Computed values

ClCuF3Rb2 (Aea2); r2SCAN+U; ⟨V_Bader⟩(Rb) 25.8 Å^3; ⟨V_Bader⟩(Cu) 9.9 Å^3; ⟨V_Bader⟩(Cl) 31.2 Å^3; ⟨V_Bader⟩(F) 15.7 Å^3
SbTmZr (I4/mmm); r2SCAN; 450 nm reflectance 42 %; 550 nm reflectance 42 %; 633 nm reflectance 42 %; 650 nm reflectance 42 %